Q: What does HSE06 hybrid DFT give for the (100) face of HfTiCu3 [No. 129] (6.3 Å thick layer) (remark: doubtful: the k-mesh, or the interpolation on it, may be too coarse)?
A: The work function is 3.71 eV.

Q: What does GAM give for Hf2Te3Se [No. 6]?
A: The density of states within about 0.4 eV of the Fermi level is 0.224 states/eV per atom.

Task: estimate the rVV10 result for a sheet of RhSbSe4 [C2/m] (2 layers).
Answer: theoretical band gap 0.49 eV

Task: estimate the HSE06 hybrid DFT result for Sc5TiIn6 [No. 71] (remark: doubtful: it includes the strain energy of another functional's geometry).
Answer: energy of formation -0.51 eV/atom

Task: estimate the DFT (PBEsol) result for Pt4Au5 [No. 139].
Answer: energy of formation 0.05 eV/atom

Q: What does r2SCAN+D3(BJ) give for a sheet of Hf2SnSe5Te [Cm] (2 layers) (remark: doubtful: the smearing may have much effect on the result)?
A: The electron affinity is 5.57 eV.

Q: What does SevenNet-0 (machine-learned potential) give for Rh substituting for Al in AlB2 [P6/mmm] (1 in 18)?
A: The substitution energy is -0.25 eV.

Task: estimate the DFT (PBEsol) result for a neutral Au-on-V antisite in Hf2VAuC [P4/mmm] (30-atom cell, from the pure elements) (remark: doubtful).
Answer: defect formation energy 1.31 eV

Q: What does MS0 give for Ca4Pb6As6O24BrCl [P-3] (remark: doubtful: it includes the strain energy of another functional's geometry)?
A: The energy of formation is -1.84 eV/atom.

Task: estimate the HSE06 hybrid DFT result for substitutional gallium on the silicon site (next to 1 Hf, 3 Ni, 1 Si and 4 Zr) in Hf2ZrNi2Si3 [No. 12] (Ga doping level: 16.7%).
Answer: density of states within about 0.4 eV of the Fermi level 0.414 states/eV per atom

Q: What does DFT (PBEsol) give for the (100) face of Pb5S3SeTe [No. 44] (6.4 Å thick layer)?
A: The work function is 4.32 eV.

Q: What does HSE06 hybrid DFT give for La4Rh3 [No. 220] (remark: doubtful: the average over energy may be far from the value at the Fermi level itself, and can even change the other way)?
A: The density of states within about 0.4 eV of the Fermi level is 0.451 states/eV per atom.

Q: What does HISS give for substitutional nitrogen on the selenium site in a sheet of SbSeCl (1 out of 10) (remark: doubtful)?
A: The net spin moment of the cell is 1 μB.

Task: estimate the SCAN+rVV10 result for the (100) face of NbVB [No. 139] (9.9 Å thick layer).
Answer: work function 4.09 eV

Q: What does r2SCAN+SOC give for Ag2CuNTe4 [No. 113]?
A: The density of states within about 0.4 eV of the Fermi level is 0.448 states/eV per atom.

Task: estimate the r2SCAN meta-GGA result for substitutional zirconium on the scandium site in a sheet of ScSe2 (1 out of 12).
Answer: ionization energy 5.86 eV